First-principles data

Task: estimate the r²SCAN result for BaSrAu4Ag2Zn4 (C2/m, #12) (at a pressure of 1.5 GPa).
Answer: average volume per atom 20.9 Å³/atom

Q: What does GGA-PBEsol give for Sn2SiGe5 (Cm, #8)?
A: The average volume per atom is 25.1 Å³/atom.

Task: estimate the PET-MAD-S 1.6 (machine-learned potential) result for MgZnO2 (P3m1, #156).
Answer: average volume per atom 11.8 Å³/atom

Task: estimate the r²SCAN result for TlCdRhBr6 (P312).
Answer: average volume per atom 32.7 Å³/atom

Q: What does DFT-LDA give for RhBiSe (P213, #198) (at a pressure of 10 GPa)?
A: The average volume per atom is 18.9 Å³/atom.

Task: estimate the MACE-MPA-0 (machine-learned potential) result for La3GaO (P4/mmm) (remark: doubtful: it relaxed to a cell whose proportions differ from the given one's by over 8%).
Answer: average volume per atom 24.3 Å³/atom

Q: What does r²SCAN give for Ir2ZnAl (Fm-3m, #225)?
A: The average volume per atom is 13.4 Å³/atom.

Task: estimate the GGA-PBEsol result for NaLi2O3 (R32, #155).
Answer: average volume per atom 10.1 Å³/atom

Q: What does HSE give for In4PAs2Sb (P-4m2, #115)?
A: The average volume per atom is 29.3 Å³/atom.

Q: What does r²SCAN+D3(BJ)+SOC give for InGa3AlN5 (R3m, #160)?
A: The average volume per atom is 11.9 Å³/atom.

Q: What does GGA-PBEsol give for EuSrSb2As2 (Pm)?
A: The average volume per atom is 26.4 Å³/atom.

Task: estimate the HSE03 result for Cu3AsS2Se2 (C2, #5).
Answer: average volume per atom 20.0 Å³/atom